Calculated properties

AlH₂F(ads) → AlHF(ads) + H(ads) on the Ru(0001) surface | optB88-vdW//rev-vdW-DF2 (remark: this method puts whole depositions too far uphill) | reaction energy (each species adsorbed separately): -0.02 eV
Mo(110) (clean surface), reaction MoO2Cl2 → MoOCl2* + O* at a full inhibitor layer of methanethiol (bound by MeSH → CH3S* + ½ H2; 7.8 per nm²), 1.54 nm² cell | optB88-vdW//r2SCAN+rVV10 (remark: not checked against measurements) | reaction energy (from the separated reactants to the adsorbed products): -1.25 eV